Simulation summary

| Formula | Symmetry | Case | Theory | Mean nearest-neighbour (NN) distance of mercury for a coordination number of 8 [Å] |
|---|---|---|---|---|
| orthorhombic HgZnAg2Pd4 | Pmma | superlattice with 2/2 periodicity | r2SCAN meta-GGA | 2.760 |